Calculated properties

| Formula | Symmetry | Theory | Remark | Result |
|---|---|---|---|---|
| Li₂BiSbO₆ (012) surface | Pnn2 | DFT (r2SCAN) | may be polar | γ_surf 1.1 J/m^2 |
| HfVO₃ (011̄2) surface | R3̄ | DFT (r2SCAN) | - | γ_surf 1.5 J/m^2 |
| RbTlIn₂Te₄ | P4/mcc | r²SCAN+rVV10 | - | cell volume per atom 34 Å³/atom |
| Cs2RbLuH6 | Fm-3m | hybrid DFT (HSE06) | - | calculated direct gap E_g^dir 3.96 eV; calculated band gap with SOC 3.89 eV |